Task: estimate the PET-OMAD-S (machine-learned potential) result for ordered HfSiSe0.5S0.5 (P4mm, tetragonal) (in the Hf2Ge2SeS lattice) (remark: without LO-TO splitting).
Answer: maximum zone-center phonon frequency (no LO-TO splitting) 303 cm-1

Task: estimate the rVV10 result for As2BiSb (R3m, rhombohedral) (under uniaxial strain of +1% in the [1-100] direction, other dimensions fixed) (remark: without LO-TO splitting).
Answer: maximum zone-center phonon frequency (no LO-TO splitting) 199 cm-1

Q: What does HSEsol give for Pt2RhZn (Cmmm, orthorhombic) (remark: without LO-TO splitting)?
A: The maximum zone-center phonon frequency (no LO-TO splitting) is 243 cm-1.

Task: estimate the GFN1-xTB (tight binding) result for B2NP (P-4m2, tetragonal) ((110) in-plane biaxial strain of +3%) (remark: without LO-TO splitting).
Answer: maximum zone-center phonon frequency (no LO-TO splitting) 904 cm-1